| crystal | space group | system | functional | remark | Fermi-level DOS per atom [states/(eV atom)] |
|---|---|---|---|---|---|
| WC | P-6m2, No. 187 | freestanding 3.03-nm-thick (10-10)-oriented thin film, C-terminated upper face, dissimilar lower face, 24 atomic layers | RPBE on rescaled r2SCAN geometries | functionals differ widely on its moments | 0.239 |